{"compound": "bare Co(0001) surface", "system": "S atom (in C6H5S; bonded to C, and to 2 Co of the surface) of reacted PhSH (split into C6H5S (on Co) and H (on Co)), adsorbate coverage of 1.19 per nm²", "method": "r²SCAN+rVV10", "remark": "other products may be lower", "bond length S-C [Å]": 1.78, "shortest bond length S-Co (to the surface) [Å]": 2.25, "longest bond length S-Co (to the surface) [Å]": 2.31, "height above the adsorbate-free surface's top heavy atom [Å]": 1.9}